TaSe2 [P42/mnm] / HSE06 / formation enthalpy -0.7 eV/atom
Sb₄Te₃ [R3̄m, no. 166] / HSE06 (remark: doubtful: it includes the strain energy of another functional's geometry) / formation enthalpy -0.1 eV/atom
ordered InP₀.₄As₀.₆ [I4̄m2, no. 119] / PET-OMat-S (machine-learned potential) / formation enthalpy -0.2 eV/atom
HfMnIrSn [F-43m] / HSE06 / formation enthalpy -0.3 eV/atom
Ru₄IrRh₃Co₆ [Pm, no. 6] / SevenNet-l3i5 (machine-learned potential) / formation enthalpy 0.1 eV/atom
La₆Al₂NO [Fm3̄m, no. 225] / MACE-MPA-0 (machine-learned potential) / formation enthalpy -1.1 eV/atom
SrSiS₃ [Pm3̄m, no. 221] / RPA@r²SCAN / formation enthalpy -1.1 eV/atom
RbAgBr₃ [I4/m, no. 87] / MS-PBEl (remark: doubtful: it includes the strain energy of another functional's geometry) / formation enthalpy -0.9 eV/atom
YPd2Ge2 [P4/nmm] / PBEsol / formation enthalpy -0.8 eV/atom
ordered Hf₀.₅Ti₁.₅Sn [P3̄m1, no. 164] / r²SCAN / formation enthalpy -0.3 eV/atom
EuAg2Ga2 [I4/mmm] / PET-OMat-S (machine-learned potential) / formation enthalpy -0.4 eV/atom
BaLaTe₂F [P4/nmm, no. 129] / PBEsol / formation enthalpy -2.2 eV/atom
Nb₄P₅ [I4/m, no. 87] / r²SCAN-L (remark: doubtful: it includes the strain energy of another functional's geometry) / formation enthalpy -0.7 eV/atom
Zr₂Nb₂B₃ [C2/m, no. 12] / r²SCAN+rVV10 / formation enthalpy -0.5 eV/atom
CdMnSSe [Pmm2, no. 25] / PBEsol / formation enthalpy -0.4 eV/atom
Ga₄AlN₃As₂ [Cm, no. 8] / PBEsol / formation enthalpy -0.4 eV/atom